Ba2 Ge1 O6 Ta1 (space group P4/mmm, #123); HSE; lowest optical phonon at the zone centre (negative if imaginary) -165.2 cm⁻¹
Al3 Au5 (space group Cmmm, #65); GGA-PBEsol; lowest optical phonon at the zone centre (negative if imaginary) -38.94 cm⁻¹
Ag6 Ni1 (space group I4/mmm, #139); MACE-MPA-0 (machine-learned potential); lowest optical phonon at the zone centre (negative if imaginary) 47.10 cm⁻¹
Cd1 Pb2 S4 Sn1 (space group Cmmm, #65); PET-MAD-S 1.6 (machine-learned potential); lowest optical phonon at the zone centre (negative if imaginary) -62.55 cm⁻¹
B1 C2 Sc2 W2 (space group P1, #1); SevenNet-0 (machine-learned potential); lowest optical phonon at the zone centre (negative if imaginary) 75.11 cm⁻¹
O3 Sr2 Zn1 (space group P-3m1, #164); rigid-ion Morse (force field); lowest optical phonon at the zone centre (negative if imaginary) -63.06 cm⁻¹
anti-CdCl2-type Cs2O (space group R-3m, #166), (0001) plane strained biaxially by +3%; r2SCAN+D3(BJ) (remark: doubtful: it relaxed to a cell whose proportions differ from the given one's by over 8%); lowest optical phonon at the zone centre (negative if imaginary) 56.22 cm⁻¹
In1 Li1 S1 (space group R-3m, #166); PET-OMat-S (machine-learned potential); lowest optical phonon at the zone centre (negative if imaginary) -192.5 cm⁻¹
Pt2 S1 Se5 Ta1 (space group P3m1, #156); r2SCAN+rVV10; lowest optical phonon at the zone centre (negative if imaginary) 19.58 cm⁻¹
Ag1 Mn1 Sc2 (space group P4/mmm, #123); SevenNet-0 (machine-learned potential); lowest optical phonon at the zone centre (negative if imaginary) 82.80 cm⁻¹
WMoSi4C6 (space group P3m1); SevenNet-0 (machine-learned potential); lowest optical phonon at the zone centre (negative if imaginary) 52.62 cm⁻¹
C26H16Te2 (space group P2_1/c, #14); rVV10; lowest optical phonon at the zone centre (negative if imaginary) 32.94 cm⁻¹
Cr1 N3 Nb1 Ti1 (space group I4mm, #107); GGA-PBEsol (remark: not the ground state); lowest optical phonon at the zone centre (negative if imaginary) 115.5 cm⁻¹
Mn3 S2 Se1 (space group P6_3mc, #186); PET-OMat-S (machine-learned potential); lowest optical phonon at the zone centre (negative if imaginary) 31.18 cm⁻¹
C2H8AtN (space group C2/m, #12); r2SCAN+D4; lowest optical phonon at the zone centre (negative if imaginary) 29.79 cm⁻¹; mean electronic relative permittivity 2.960; long-wavelength refractive index (mean over directions) 1.720
Ca1 Co1 F6 (space group R-3m, #166); GGA-PBEsol (remark: doubtful); lowest optical phonon at the zone centre (negative if imaginary) -39.37 cm⁻¹